First-principles data

formula & space group & system & theory & remark & result \\
\hline
MgBe2Se3 & Cc, #9 & S_Se center (next to 3 Be and 1 Mg), doped with 2.78% sulfur & DD-RSH-CAM & doubtful: the cell may not be fully relaxed & calculated widest DOS gap near the Fermi level EF 4.135 eV; calculated energy gap between occupied and unoccupied states 4.135 eV \\
In7P6As & Cm & - & DD-r2SCANH & - & calculated widest DOS gap near the Fermi level EF 1.310 eV; calculated energy gap between occupied and unoccupied states 1.310 eV \\
La2ZnPtO6 & R-3 & - & hybrid DFT (HSE06) & - & calculated widest DOS gap near the Fermi level EF 3.454 eV; calculated energy gap between occupied and unoccupied states 3.454 eV \\
CaGeO3 wollastonite & - & Se_O center (site 8 of 9), 1 out of 18 & hybrid DFT (HSE06) & - & calculated widest DOS gap near the Fermi level EF 4.706 eV; calculated energy gap between occupied and unoccupied states 4.706 eV \\
Sr2CdO3 & Imm2 & neutral Cd vacancy, 30-atom cell & DFT (r2SCAN) & - & calculated widest DOS gap near the Fermi level EF 2.241 eV; calculated energy gap between occupied and unoccupied states 0.065 eV \\
ordered Sn0.125Si0.875C & C2, #5 & neutral C_Si center (site 2 of 4), cell size N_atoms = 48 & r2SCAN+rVV10 & - & calculated widest DOS gap near the Fermi level EF 1.816 eV; calculated energy gap between occupied and unoccupied states 1.816 eV \\
Si3Ge2Sn & Pmm2, #25 & - & HSE12+SOC & - & calculated widest DOS gap near the Fermi level EF 0.773 eV; calculated energy gap between occupied and unoccupied states 0.773 eV \\
Al8AsSb7 & P3m1 & Se substituting for Sb (site 2 of 7), 1 in 21 & hybrid DFT (HSE06) & - & calculated widest DOS gap near the Fermi level EF 0.779 eV; calculated energy gap between occupied and unoccupied states 0.000 eV \\
pyrite-type PdN2 & Pa-3 & - & B3PW91 & doubtful & calculated widest DOS gap near the Fermi level EF 0.651 eV; calculated energy gap between occupied and unoccupied states 0.651 eV \\
Nb2GeO6 & Cc & Ta substituting for Nb (site 2 of 2), 1 in 8 & rev-vdW-DF2 & - & calculated widest DOS gap near the Fermi level EF 2.037 eV; calculated energy gap between occupied and unoccupied states 2.037 eV \\
Sc2Ga3Al3N8 & Pm & neutral Al-on-Ga antisite (site 1 of 3), 32-atom cell & hybrid DFT (HSE06) & - & calculated widest DOS gap near the Fermi level EF 4.224 eV; calculated energy gap between occupied and unoccupied states 4.224 eV \\
SrZnC2N4 & P21/m, #11 & neutral Va_Sr center, cell size N_atoms = 32 & DFT (r2SCAN) & doubtful & calculated widest DOS gap near the Fermi level EF 3.631 eV \\